{"compound": "silicon in place of an tungsten atom in amorphous W36Si14N50", "system": "mean of the per-site values", "method": "r²SCAN", "remark": "not checked against measurements; a learned potential made the glass; some hops don't start from their lowest state; some hops end in hardly any well; sites were chosen for an easy hop of the host's atom", "vacancy-mechanism activation energy referenced to W self-diffusion, ΔE_m − E_b with E_b positive for attraction [eV]": -0.68}